{"formula": "Σ3 (111)[1-10] symmetric tilt CSL boundary in CsCl-type IrAl with Al substituted by Ru", "case": "one impurity atom per 0.62 nm²", "xc": "DFT (PBEsol)", "remark": "not checked against measurements", "ΔE_seg for the lowest-energy segregation site, bulk IrAl substitutional reference (negative = attractive) [eV]": -1.35}